With LAK with a full core hole on r2SCAN geometries, we obtain for an O atom (neighbours Zn at 1.96 Å (which has 4 O), In at 2.11 Å (5 O), In at 2.13 Å (5 O), Zn at 2.32 Å (4 O)) in amorphous InGaZnO4 of low density (4.75 g/cm³) (defect-free, quenched sample 3, 1 eV broadening, energy scale calibrated to ZnO's measured peak) (remark: not checked against measurements; a learned potential made the glass) a maximum cross-section σ_max of the 1st of 3 O K-edge absorption peaks of 1.01 Mb, an O K-edge XAS intensity at the top of peak 2 of 3 (as a cross section) of 0.59 Mb and an O K-edge absorption cross section at the 3rd of 3 peaks of 0.36 Mb.
Calculations on the etch step (*CH2)2(*O)SiF + HF(g) + HF(g) → (*CH2)(*O)SiF2 + *CH3 + HF(g) (HF breaking the Si-C back bond, with a second HF as the proton's relay; CH2 in place of two of the site's O neighbours) on α-cristobalite SiO2(101) with 4.9 ≡Si-OH per nm² (one OH per surface Si bearing it) (in-plane supercell area: 1.63 nm2) with ωB97M-V//r2SCAN+rVV10 with a CCSD(T) cluster correction (remark: not checked against measurements) yield an E_ads of both molecules together before reaction (negative if bound) of -1.05 eV, an overall reaction energy, separated reactants to separated products of -1.00 eV, a reaction energy before product desorption, relative to the separated reactants of -1.36 eV and a desorption energy (E_des) of the gas-phase product of 0.36 eV.
Calculations on a V_Hf center in polar orthorhombic HfO2 (Pca21, no. 29) (total magnetic moment 0 μB for q = -2 and 1 μB for q = -3, metastable configuration at q = -2) with r²SCAN (remark: one charge is never the lowest (negative U); this method missed its lab check) yield a (3−/2−) charge transition level above the VBM of 0.65 eV and a (3−/2−) charge transition level below the CBM of 4.28 eV.
Calculations on scission of surface-bound CH3N(C)CH into surface-bound CH3NC and CH on Ru(0001) with harmonic transition-state theory on optB88-vdW//rev-vdW-DF2 (remark: the same calculation in rev-vdW-DF2 missed its lab check on barriers) yield a base-10 logarithm of the forward reaction rate constant in s⁻¹ at 200 °C of 9.2, a base-10 logarithm of the forward reaction rate constant in s⁻¹ at 300 °C of 9.9, a base-10 logarithm of the forward reaction rate constant in s⁻¹ at 400 °C of 10.5 and a log10(k_rev/s⁻¹) at 300 °C, per site at unit coverages of 1.8.